Computed values

formula; symmetry; system; theory; remark; calculated Eg [eV]; experiment
FeCo9Pt2; P3m1, No. 156; +1% biaxial strain in the (11-20) plane; TM; -; 0.00; -
Au4InSb3; Cmmm, No. 65; +1.5% biaxial strain in the (010) plane; SCAN; -; 0.00; -
KAu2PSe4; I222; -; HSEsol; -; 1.73; -
C18H12N2Se2; P-1, No. 2; -; HISS; doubtful: the result may owe much to the strain of another method's geometry; 0.00; -
TiCo4Pt; F-43m; -; LDA; -; 0.00; -
ordered LaGe0.25Si0.75; Pmm2, No. 25; -0.75% biaxial strain in the (001) plane; HSE06; -; 0.00; -
BaPb2Te3; P-3m1, No. 164; +1% biaxial strain in the (0001) plane; GLLB-SC; -; 2.29; -
MgCl2; -; nanosheet, -0.5% biaxial strain in its plane; GLLB-SC; -; 10.52; -
BC2V6; R-3, No. 148; -0.5% biaxial strain in the (0001) plane; BEEF-vdW; -; 0.00; -
Hf3O5; C2/c, No. 15; on the lattice of Ti3O5; WC; -; 0.00; -
YZnSb; P63/mmc, No. 194; -; PBEsol; -; 0.00; -
ZnNi5; Cmmm, No. 65; +3% uniaxial strain along [100], other dimensions held; r2SCAN; -; 0.00; -
Li2CdSn; Fm-3m, No. 225; on the lattice of Li2CdGe; LDA; -; 0.00; -
MgMnRh2; Fm-3m, No. 225; -; LDA (VWN); not the ground state; 0.00; -
C8H4As2; P21/c, No. 14; -; optB88-vdW; -; 1.29; -
La2NiP; Pnma, No. 62; -; HSE06; -; 0.00; -
C8H24Ga2N2; P21/c, No. 14; -; r2SCAN+D3(BJ); -; 5.35; -
ordered Ba0.25Ca0.75O; Pm-3m, No. 221; on the lattice of SrCa3O4; HSE06; -; 3.49; -
Pt5NiGe3; Amm2, No. 38; at 6 GPa; PBEsol+DMFT; -; 0.00; -
KTlMnSnI6; R3, No. 146; -; PBEsol+SOC; -; 1.04; -
Pb5CdSn2Te8; Cm, No. 8; -; SCAN; -; 0.54; -
TaAu3; Pmmn, No. 59; on the lattice of ZrAu3; PBEsol; -; 0.00; -
MgCu2WN4; I-42m, No. 121; -; v2-sregTM; -; 0.00; -
BaSi7P10; P1, No. 1; +1.6% biaxial strain in the (001) plane, other dimensions held; PBE0; -; 2.14; -
Ca4Ir2Ni2AlGa; C2, No. 5; -; HSE06; -; 0.00; -
In6GaBi; P4/mmm, No. 123; +3% biaxial strain in the (100) plane; HSE06; -; 0.00; -
NaNbO3; P4mm; -; PBEsol; -; 1.71; NaNbO3 (Pbcm): band gap 3.48 eV
MnRh2Al4; R-3m, No. 166; -; PBEsol; -; 0.00; -
Ca2CrO3Br; P4/nmm, No. 129; -; rVV10; not the ground state; 0.83; -
GdCoPbSi2; Aem2, No. 39; at 5 GPa; HSE06; -; 0.00; -
C4H4TlI3N2; P-1; -; HSEsol; -; 2.80; -
SnSeTe; -; nanosheet, +3% biaxial strain in its plane; r2SCAN+rVV10; -; 0.28; -